Computed values

CdSiP2 (space group I-42d), uniaxial [110] strain of +2.4% by DFT-r2SCAN (remark: without LO-TO splitting) -> highest-frequency Γ mode without LO–TO splitting 476 cm-1